Simulation summary

Q: What does r2SCAN+U give for orthorhombic RbBaMnO4 (Pnma, #62)?
A: The calculated minimum direct band gap is 2.15 eV.

Task: estimate the r2SCAN+rVV10 result for rhombohedral Li4SrAs2 (R-3m, #166).
Answer: bulk modulus B0 41 GPa